First-principles data

* CH3O on F-precovered Ir(211) (12.8 F/nm²), periodic surface cell of 1.09 square nanometres: optB88-vdW//rev-vdW-DF2 (remark: the same calculation in rev-vdW-DF2 missed its lab check on clean surfaces; the layer rearranges into a higher form than its reference, and a lower one may exist) formation energy (gas-phase references: CH4, H2O, H2) 0.94 eV, coverage-induced change in adsorption energy from the clean surface (positive if weaker) 0.76 eV
* a free-standing (101) film of 6 cation layers cut from tetragonal (P42/nmc) ZrO2, indexed on a 3.6 × 3.6 × 5.2 Å cell, bare, doped with 2 Sm for Zr and 1 O vacancy per 45 Å² cell, dopants in the middle layers: one-shot HSE06 on r2SCAN+rVV10 orbitals and geometries (remark: not checked against measurements; the doped film is only metastable; the k-mesh can miss a band edge; 4f levels left out) IE (higher-E_vac face) 7.90 eV, ionization energy of the surface with the lower vacuum level 7.85 eV, electron affinity E_ea of the termination with the higher vacuum energy 2.47 eV, E_vac − E_CBM on the side where the vacuum level is lower 2.42 eV, calculated VBM–CBM gap (counting any surface states) 5.43 eV
* a-InGaO (In:Ga = 1:1), O atom (bonded to 2 In and 1 Ga at 1.83 to 2.18 Å), sample 7, generated by quenching, no defect introduced: r2SCAN with semicore states (remark: such values missed their lab check; a learned potential made the glass) ¹⁷O NMR quadrupolar coupling parameter C_Q 2.99 MHz
* (100) surface of Si0.5Ge0.5 in the 2×1 reconstruction with one H at each end of every dimer, etch step (*Si)Si(OH)3 + H2O(g) → *SiH + Si(OH)4(g) (H2O breaking the last Si-Si back bond; once the site has reacted with 2 H2O), cleaving the 2.35 Å bond of the Si initially bound to O (1.63, 1.64, 1.64 Å) and a second Si (2.35 Å), 1.22 nm² slab cell: r2SCAN+rVV10 (remark: may include the relief of strain in an etched pit; one random arrangement of the alloy) zero-point contribution to ΔE_rxn from separated reactants to separated products -0.01 eV